crystal  symmetry  functional  excess enthalpy over a mechanical mixture of Cmc21 SiS and Cmc21 GeS [meV/atom]
Si3GeS4  Cm  vdW-DF3-opt2  3.327